DFT results

Hg2Cd5S7 [I-4m2] was studied in DFT (PBEsol), where its B0 equals 61 GPa.
Within MS2, tetragonal MgZn4S4Te [#119] (on the lattice of MgCd4S4Te) is found to have a hole effective mass mh* harmonically averaged over directions of 0.585 m_0.
Within hybrid DFT (HSE06), Mg2Hg3SeSTe3 [C2221] (on the lattice of Mg2Cd3SeSTe3) is found to have a theoretical energy gap of 1.1 eV.
hexagonal CoAl6Ge2 [#190] was studied in DFT (r2SCAN), where its crystallographic density Dx equals 4.273 g/cm³, its average nearest-neighbor distance equals 2.505 Å, its a equals 6.617 Å and its lattice parameter c equals 7.504 Å.